Computed values

baddeleyite-type HfO2, F substituting for O next to an O vacancy (F_{O}–V_{O}), at O sites with 4 Hf neighbors (average 2.20 Å) and 3 Hf neighbors (average 2.08 Å), spin moment 1 μB in the +2 charge state and 0 μB in the +1 charge state, with the +2 charge state in a metastable structure
functional: HSE06
remark: the pair isn't bound at some charges; the host also self-traps holes; such energies were too low in their lab check
vertical emission energy if radiative (hole capture at charge +1): 2.41 eV
vertical photoionization energy (hole release from charge +2): 4.41 eV

alpha-quartz SiO2 (P3_221), F interstitial next to a H interstitial (F_{i}–H_{i}), total magnetization (μB): 1 for q = +1, 0 for q = 0, metastable minimum for q = 0
functional: HISS
remark: such values missed their lab check
vertical emission energy if radiative (electron capture at charge +1): 5.73 eV
vertical photoionization energy (hole release from charge +1): 3.25 eV

4H-SiC, Cd substituting for Si (Cd_{Si}), at the h site of Si, total magnetic moment 1 μ_B for q = -1 and 0 μ_B for q = -2
functional: r2SCAN
remark: such energies were too low in their lab check
vertical emission energy if radiative (electron capture at charge -1): 1.19 eV
vertical photoionization energy (electron release from charge -2): 1.68 eV
vertical emission energy if radiative (hole capture at charge -2): 0.93 eV
vertical photoionization energy (hole release from charge -1): 1.42 eV

Si, Co substitutional (Co_{Si}), overall spin moment 1 μB when the defect charge is 0, 2 μB when it is -1
functional: HISS
remark: may be a broken-symmetry spin state; such values missed their lab check
vertical emission energy if radiative (electron capture at charge 0): 0.64 eV
vertical photoionization energy (electron release from charge -1): 0.87 eV
vertical emission energy if radiative (hole capture at charge -1): 0.55 eV
vertical photoionization energy (hole release from charge 0): 0.79 eV

β-Si3N4, Cr substituting for Si (Cr_{Si}), overall spin moment 1 μB when the defect charge is +1, 2 μB when it is 0
functional: HISS
remark: such values missed their lab check
vertical emission energy if radiative (electron capture at charge +1): 5.34 eV
vertical photoionization energy (hole release from charge +1): 1.29 eV